formula  space group  case  method  result
La<sub>2</sub>RhPtP<sub>2</sub>(11-20)  P-6m2  t<sub>film</sub> = 8.3 Å  r2SCAN+D3(BJ)  surface energy 1.65 J/m^2
Cs2Te3  Immm  (100) surface, 4.4 Å film  TASK  CBM depth below vacuum 1.70 eV